compound, space group, method, result
GaSiPS, P3m1, HSE06 hybrid DFT, calculated layer band gap 2.70 eV
BrCl3Th, "Cmcm, No. 63", HSE06 hybrid DFT, calculated layer band gap 4.31 eV
Tl2MnI2Br2, C2/m, HSE06 hybrid DFT, calculated layer band gap 3.70 eV
Br6CdGe2, "C2/m, No. 12", HSE06 hybrid DFT, calculated layer band gap 3.45 eV
Cd(H2PO3)2·H2O, P-1, HSE06 hybrid DFT, calculated layer band gap 6.52 eV
Cl2Mg2S, "P-3m1, No. 164", HSE06 hybrid DFT, calculated layer band gap 5.22 eV
ScPSe2S2, P-1, HSE06 hybrid DFT, calculated layer band gap 2.59 eV
MoSe2, "P-6m2, No. 187", HSE06 hybrid DFT, calculated layer band gap 1.91 eV
Cl2PdPo, "P21/m, No. 11", HSE06 hybrid DFT, calculated layer band gap 2.00 eV
In2Se5, "C2/m, No. 12", HSE06 hybrid DFT, calculated layer band gap 2.03 eV
BiTiV, "I4/mmm, No. 139", r²SCAN+rVV10, calculated layer band gap 0.00 eV
CaN2Sn2, "R-3m, No. 166", HSE06 hybrid DFT, calculated layer band gap 2.49 eV
Br8CeRb2, "C2/m, No. 12", r²SCAN+rVV10, calculated layer band gap 1.50 eV
CoFeSe2, "P-4m2, No. 115", HSE06 hybrid DFT, calculated layer band gap 1.76 eV
Cr2NiTe6, "P-31m, No. 162", r²SCAN+rVV10, calculated layer band gap 0.00 eV
CaAtCl, C2/m, r²SCAN+rVV10, calculated layer band gap 4.07 eV; calculated layer least direct gap 4.20 eV; calculated layer band gap with spin-orbit coupling 3.50 eV
CaHI, "P4/nmm, No. 129", HSE06 hybrid DFT, calculated layer band gap 4.88 eV
F8Ge2Ti, "C2/m, No. 12", HSE06 hybrid DFT, calculated layer band gap 4.09 eV
C7H4CoO2S, C2/c, r²SCAN+rVV10, calculated layer band gap 1.34 eV; calculated layer least direct gap 1.44 eV
In2Te3, "Cm, No. 8", HSE06 hybrid DFT, calculated layer band gap 1.09 eV
BBiSe4Sr, "C2/m, No. 12", r²SCAN+rVV10, calculated layer band gap 2.22 eV; calculated layer least direct gap 2.42 eV
InSe, "C2/m, No. 12", HSE06 hybrid DFT, calculated layer band gap 2.44 eV
PdSe2, "P-3m1, No. 164", HSE06 hybrid DFT, calculated layer band gap 1.08 eV
Ge2P2Sr, "R-3m, No. 166", r²SCAN+rVV10, calculated layer band gap 0.93 eV; calculated layer least direct gap 1.50 eV
AlGaS3, "C2/m, No. 12", HSE06 hybrid DFT, calculated layer band gap 3.18 eV
BrOV, "Pmmn, No. 59", HSE06 hybrid DFT, calculated layer band gap 2.81 eV
C6H8BKN4, "Cmc21, No. 36", HSE06 hybrid DFT, calculated layer band gap 5.92 eV
CrF12Sb2, "P-1, No. 2", HSE06 hybrid DFT, calculated layer band gap 2.94 eV
Cs2O, "R-3m, No. 166", HSE06 hybrid DFT, calculated layer band gap 1.42 eV
Al2H8Mg, "P-3m1, No. 164", HSE06 hybrid DFT, calculated layer band gap 6.00 eV
FO4PbRe, "C2/m, No. 12", HSE06 hybrid DFT, calculated layer band gap 5.30 eV
C6H18CoHgN4Sb2Se5, P-1, HSE06 hybrid DFT, calculated layer band gap 2.19 eV